compound  space group  system  theory  result
BaNb₂Ta₂O₁₁  R-3m, no. 166  -  PET-OMat-S+D3(BJ) (machine-learned potential)  lowest ω_opt(Γ) (< 0 if imaginary) -48.60 cm⁻¹
ordered AlP₀.₅Sb₀.₅  R3m, no. 160  -  DFT-LDA  lowest ω_opt(Γ) (< 0 if imaginary) 71.34 cm⁻¹
epsilon-elemental iron  -  -  MACE-MPA-0 (machine-learned potential)  lowest ω_opt(Γ) (< 0 if imaginary) 163.6 cm⁻¹
ordered SnSe₀.₂₅S₀.₇₅  Pm-3m, no. 221  -  DFT (PBEsol)  lowest ω_opt(Γ) (< 0 if imaginary) -26.77 cm⁻¹
ordered Mg₀.₅Zn₀.₅O  R-3m, no. 166  under biaxial strain of +0.8% in the (0001) plane  DFT (PBEsol)  lowest ω_opt(Γ) (< 0 if imaginary) 161.5 cm⁻¹
VCoSi  F-43m, no. 216  -  r2SCAN meta-GGA  lowest ω_opt(Γ) (< 0 if imaginary) 306.7 cm⁻¹; average high-frequency dielectric constant 24.49; directionally averaged long-wavelength refractive index 4.949; optical anisotropy Δn (ne − no) 0.000
YScInN₃  I4mm, no. 107  (100) biaxial strain, ε∥ = +2%, ε⊥ = 0  DFT (PBEsol)  lowest ω_opt(Γ) (< 0 if imaginary) 26.87 cm⁻¹
TiTaMo2  Fm-3m  -  EAM (force field)  lowest ω_opt(Γ) (< 0 if imaginary) 151.0 cm⁻¹
Au₄In₇Bi  Amm2, no. 38  -  PET-OMat-S (machine-learned potential)  lowest ω_opt(Γ) (< 0 if imaginary) 28.73 cm⁻¹
rhombohedral double perovskite Ba₂BiTaO₆  -  (0001) biaxial strain, ε∥ = +1.6%, ε⊥ = 0  DFT (PBEsol)  lowest ω_opt(Γ) (< 0 if imaginary) 45.55 cm⁻¹
Sb2Te3  R-3m  at 6 GPa  PBE+D3  lowest ω_opt(Γ) (< 0 if imaginary) 67.77 cm⁻¹
zinc-blende indium monophosphide  F-43m, no. 216  under biaxial strain of +1% in the (001) plane  DFT-LDA  lowest ω_opt(Γ) (< 0 if imaginary) 302.7 cm⁻¹